Calculated properties

- ZrCoBi in F-43m, cubic: r2SCAN (remark: signs depend on the cell's orientation) Pockels coefficient (r41) -0.65 pm/V
- niobium dioxide fluoride in Cc, monoclinic: r2SCAN (remark: signs depend on the cell's orientation) Pockels coefficient (r31) -15.9 pm/V, Pockels coefficient (r13) -7.56 pm/V, Pockels coefficient (r42) -6.63 pm/V, Pockels coefficient (r62) -5.59 pm/V
- Mg2TeSe in Cm: r²SCAN and r²SCAN+rVV10 (remark: signs depend on the cell's orientation) Pockels coefficient (r62) 0.26 pm/V, Pockels coefficient (r51) -0.26 pm/V, Pockels coefficient (r33) -0.19 pm/V, Pockels coefficient (r13) -0.18 pm/V
- Zn2Si2SbAs3 in C2, monoclinic: r2SCAN (remark: signs depend on the cell's orientation) Pockels coefficient (r12) -1.62 pm/V, Pockels coefficient (r22) 0.66 pm/V
- lithium metagermanate in Cmc2_1, orthorhombic: r2SCAN (remark: signs depend on the cell's orientation) Pockels coefficient (r33) 1.83 pm/V, Pockels coefficient (r42) -0.58 pm/V, Pockels coefficient (r13) 0.20 pm/V, Pockels coefficient (r23) -0.14 pm/V, Pockels coefficient (r51) -0.07 pm/V
- ScNbNi2Sn2 in R3m, rhombohedral: r2SCAN (remark: signs depend on the cell's orientation) Pockels coefficient (r33) -2.30 pm/V, Pockels coefficient (r22) -0.53 pm/V, Pockels coefficient (r13) 0.48 pm/V, Pockels coefficient (r51) 0.36 pm/V
- magnesiotaaffeite-2N'2S (Mg3BeAl8O16): r2SCAN (remark: signs depend on the cell's orientation) Pockels coefficient (r33) -0.11 pm/V, Pockels coefficient (r13) 0.06 pm/V, Pockels coefficient (r51) 0.04 pm/V
- BaTeF6 in Fdd2, orthorhombic: r2SCAN (remark: signs depend on the cell's orientation) Pockels coefficient (r33) 2.53 pm/V, Pockels coefficient (r42) 1.67 pm/V, Pockels coefficient (r23) 0.53 pm/V, Pockels coefficient (r51) 0.41 pm/V, Pockels coefficient (r13) 0.07 pm/V